Within MACE-MPA-0 (machine-learned potential), LaScO3 (P-6m2) is found to have a VRH shear modulus G of 37.37 GPa, a VRH Young's modulus of 100.8 GPa, a stiffness matrix element C11 of 171.6 GPa, a stiffness matrix element C12 of 111.2 GPa, a stiffness matrix element C13 of 40.74 GPa and a stiffness matrix element C33 of 276.0 GPa.
BaV2CoO8 (P-3) was studied in SevenNet-0 (machine-learned potential) (remark: doubtful: it relaxed to a cell whose proportions differ from the given one's by over 8%), where its VRH shear modulus G equals 18.86 GPa, its VRH Young's modulus equals 45.98 GPa, its stiffness matrix element C11 equals 48.08 GPa, its stiffness matrix element C12 equals 5.32 GPa, its stiffness matrix element C13 equals 23.02 GPa and its stiffness matrix element C33 equals 55.52 GPa.
Within MACE-MPA-0 (machine-learned potential), YZr3Al8 (P3m1) is found to have a VRH shear modulus G of 74.03 GPa, a VRH Young's modulus of 183.2 GPa, a stiffness matrix element C11 of 224.2 GPa, a stiffness matrix element C12 of 67.07 GPa, a stiffness matrix element C13 of 65.54 GPa and a stiffness matrix element C33 of 201.5 GPa.
Hf2Fe2IrRhAlIn (I212121) was studied in PET-OMat-S (machine-learned potential), where its VRH shear modulus G equals 88.98 GPa, its VRH Young's modulus equals 228.3 GPa, its highest zone-center phonon frequency of the computed cell equals 298.7 cm-1, its Hf2Fe2IrRhAl2–Hf2Fe2IrRhIn2 mixing energy (P-4m2 endmembers as reference) equals 5.123 meV per atom, its VRH Poisson's ratio equals 0.283 and its polycrystalline longitudinal elastic wave velocity v_l equals 4.906 km s⁻¹.
Cs2Rb2AgAu3S2Se2 (P1) was studied in PET-MAD-S 1.6 (machine-learned potential), where its VRH shear modulus G equals 5.89 GPa, its VRH Young's modulus equals 15.61 GPa, its highest zone-center phonon frequency of the computed cell equals 330.6 cm-1, its CsRbAg2SSe–CsRbAu2SSe mixing energy (Amm2 endmembers as reference) equals -8.273 meV per atom, its VRH Poisson's ratio equals 0.325 and its polycrystalline longitudinal elastic wave velocity v_l equals 2.112 km s⁻¹.
Within DFT-PBEsol, Cd2Hg3S2Te3 (R3m) is found to have a VRH shear modulus G of 14.34 GPa, a VRH Young's modulus of 39.00 GPa, a stiffness matrix element C11 of 69.38 GPa, a stiffness matrix element C12 of 35.92 GPa, a stiffness matrix element C13 of 32.55 GPa and a stiffness matrix element C33 of 77.61 GPa.
Within EAM (force field), Pt3PdNi4 (P4mm) is found to have a VRH shear modulus G of 56.95 GPa, a VRH Young's modulus of 156.1 GPa, a stiffness matrix element C11 of 291.2 GPa, a stiffness matrix element C12 of 142.5 GPa, a stiffness matrix element C13 of 181.3 GPa and a stiffness matrix element C33 of 221.1 GPa.
Within PET-OMat-S (machine-learned potential), ScMn3Ni6Cu6 (R3) is found to have a VRH shear modulus G of 36.14 GPa, a VRH Young's modulus of 99.26 GPa, a highest zone-center phonon frequency of the computed cell of 317.3 cm-1, a Sc2Ni3Cu3–Mn2Ni3Cu3 mixing energy (R32 endmembers as reference) of -2.165 meV per atom, a VRH Poisson's ratio of 0.373 and a polycrystalline longitudinal elastic wave velocity v_l of 4.775 km s⁻¹.
Within EAM (force field), CoPt6Ni5 (Cmmm) is found to have a VRH shear modulus G of 58.04 GPa, a VRH Young's modulus of 159.9 GPa, a VRH Poisson's ratio of 0.377, a polycrystalline longitudinal elastic wave velocity v_l of 4.205 km s⁻¹, a transverse elastic wave velocity in the polycrystal of 1.867 km s⁻¹ and a Θ_D (elastic) of 269.2 K.
HfZr3Pd2 (P4mm) was studied in PET-OMAD-S (machine-learned potential), where its VRH shear modulus G equals 37.51 GPa, its VRH Young's modulus equals 102.2 GPa, its stiffness matrix element C11 equals 179.8 GPa, its stiffness matrix element C12 equals 91.85 GPa, its stiffness matrix element C13 equals 116.7 GPa and its stiffness matrix element C33 equals 124.3 GPa.
Sr2Pd2Bi3 (C2/m) was studied in PET-MAD-S 1.6 (machine-learned potential), where its VRH shear modulus G equals 18.13 GPa, its VRH Young's modulus equals 48.35 GPa, its VRH Poisson's ratio equals 0.334, its polycrystalline longitudinal elastic wave velocity v_l equals 2.890 km s⁻¹, its transverse elastic wave velocity in the polycrystal equals 1.444 km s⁻¹ and its Θ_D (elastic) equals 159.4 K.
MnZnGa4O8 (F-43m) was studied in MACE-MPA-0 (machine-learned potential), where its VRH shear modulus G equals 62.53 GPa, its VRH Young's modulus equals 166.3 GPa, its highest zone-center phonon frequency of the computed cell equals 668.6 cm-1, its ZnGa2O4–MnGa2O4 mixing energy (Fd-3m endmembers as reference) equals 9.479 meV per atom, its VRH Poisson's ratio equals 0.330 and its polycrystalline longitudinal elastic wave velocity v_l equals 6.610 km s⁻¹.